Simulation summary

| compound | space group | case | method | volume [Å³/atom] |
|---|---|---|---|---|
| Sc2InGaN4 | Pm | - | r2SCAN | 13.8 |
| Cd2GeSiN4 | I-4 | - | PBEsol | 12.3 |
| Cs2Hg2Br2I3Cl | Pm | - | r2SCAN | 45.4 |
| TaRu2Al | I-4m2 | - | LDA | 14.2 |
| Pd2CuAl3 | P-3m1 | - | PBEsol | 13.7 |
| Hf2TaW2N5 | P3m1 | - | PBEsol | 10.8 |
| Y2NBi | P4/nmm | -2% isotropic strain within the (110) plane | HSE06 | 22.4 |
| Hf4Au4InGa3 | P-43m | at 4 GPa | PET-OMAD-S (machine-learned potential) | 19.7 |
| SnC | P3m1 | +2.4% isotropic strain within the (0001) plane | MACE-MPA-0 (machine-learned potential) | 16.7 |
| GaAlN2 | P4/mmm | -1.5% uniaxial strain along [100] | N12 | 8.6 |
| SiGeO4 | P1 | - | MACE-MPA-0 (machine-learned potential) | 14.0 |
| HfZrB4 | Pmmm | periodic 1/1 multilayer | PET-MAD-S 1.6 (machine-learned potential) | 10.0 |